According to r2SCAN+rVV10, trigonal Na3ScBr6 (sodium scandium bromide) (P-31c, trigonal) has a bulk modulus B of 20 GPa.